DFT results

Ti-Ni compound Ti2Ni3 (C2/m) | SOGGA | density of states N(E) averaged over approximately EF ± 0.2 eV 0.937 states/eV per atom
ordered Mg3Al0.5In0.5 (P4/mmm) | HSE06 | density of states N(E) averaged over approximately EF ± 0.2 eV 0.358 states/eV per atom
Nb-Ta-Mo compound Nb2Ta4Mo3 (P-3m1), using the Nb2W4Mo3 cell parameters | PBEsol | density of states N(E) averaged over approximately EF ± 0.2 eV 0.806 states/eV per atom
Fe-Pd-Au compound Fe2Pd3Au (P4/mmm) | r2SCAN | density of states N(E) averaged over approximately EF ± 0.2 eV 0.688 states/eV per atom | degree of spin polarisation around EF -65.67 % | highest spin magnetic moment among all atomic sites 3.344 μ_B
ZrMoGe2Sb2 (P4mm) | r2SCAN | density of states N(E) averaged over approximately EF ± 0.2 eV 0.301 states/eV per atom | direction-averaged Drude plasma frequency 2.147 eV | in-plane Drude plasma frequency 2.037 eV | directionally averaged resistivity–mean free path product 43.74 10⁻¹⁶ Ω m² | basal-plane ρλ 45.55 10⁻¹⁶ Ω m²
Hf2Ge (hafnium germanide) (I4/mcm), under uniaxial strain of +4.5% in the [100] direction | r2SCAN (remark: doubtful) | density of states N(E) averaged over approximately EF ± 0.2 eV 0.308 states/eV per atom
In6LuScO2 (indium lutetium scandium oxide) (Fm-3m) | r2SCAN | density of states N(E) averaged over approximately EF ± 0.2 eV 0.717 states/eV per atom
Y2Sc6C (yttrium scandium carbide) (Fm-3m) | LDA | density of states N(E) averaged over approximately EF ± 0.2 eV 1.711 states/eV per atom
SrFeCoP2 (strontium iron cobalt phosphide) (I-4m2) | PBEsol | density of states N(E) averaged over approximately EF ± 0.2 eV 0.440 states/eV per atom | G_Hill 65.58 GPa | Hill Young's modulus EH 162.2 GPa | stiffness matrix element C11 241.1 GPa | stiffness matrix element C12 73.05 GPa | stiffness matrix element C13 62.17 GPa
cubic perovskite BaMoO3 (Pm-3m) | WC | density of states N(E) averaged over approximately EF ± 0.2 eV 0.376 states/eV per atom
Mg-Ag compound Mg5Ag (R32), using the Mg5In cell parameters | LAK | density of states N(E) averaged over approximately EF ± 0.2 eV 0.289 states/eV per atom
diiron carbide (Fe2C) (I4/mcm) | r2SCAN | density of states N(E) averaged over approximately EF ± 0.2 eV 0.720 states/eV per atom | degree of spin polarisation around EF -10.04 % | highest spin magnetic moment among all atomic sites 2.371 μ_B